Computed values

Compound, Theory, Formation energy from the elements [eV atom⁻¹], lab value
2H-tungsten diselenide, HSEsol, -0.68, "formation enthalpy -190.2 kJ/mol (298.15 K, third-law evaluation of vapour pressures at 1173-1423 K, uncertainty 10 kJ/mol, Knudsen effusion)"